Simulation summary

Tl3Cd2MnCl9 in P-3m1
functional: r2SCAN+U+rVV10
effective mass of conduction electrons within the a–b plane: 0.32 mₑ
electron effective mass along c: 0.36 mₑ

double perovskite Ca2InTaO6
functional: r2SCAN
electron mass 17° off the ab-plane normal: 0.70 mₑ
b-axis electron effective mass: 0.79 mₑ
effective mass of electrons at an angle of 17° to the crystallographic a axis: 1.1 mₑ

Rb3DySc2Te6 in C2/m
functional: r2SCAN+rVV10
b-axis electron effective mass: 0.54 mₑ
effective mass of electrons at an angle of 2° to the crystallographic a axis: 0.55 mₑ
electron mass 2° off the ab-plane normal: 1.0 mₑ

KAgMgF4 in I4mm
functional: r2SCAN
effective mass of conduction electrons within the a–b plane: 0.60 mₑ
electron effective mass along c: 0.72 mₑ

Na4CdGe2Se6 in C2
functional: r2SCAN
electron effective mass me* at 10° to [101]: 0.53 mₑ
b-axis electron effective mass: 0.57 mₑ
electron effective mass me* at 4° to [10−1]: 4.3 mₑ

SrSnO3 in C2/c
functional: r2SCAN
electron mass 3° off the ab-plane normal: 0.36 mₑ
b-axis electron effective mass: 0.44 mₑ
effective mass of electrons at an angle of 3° to the crystallographic a axis: 0.45 mₑ

AgAlO2 in R3m
functional: r2SCAN
effective mass of conduction electrons within the a–b plane: 0.55 mₑ
electron effective mass along c: 0.25 mₑ

YTiNbO6 in P-31c
functional: r2SCAN
effective mass of conduction electrons within the a–b plane: 4.4 mₑ
electron effective mass along c: 5.8 mₑ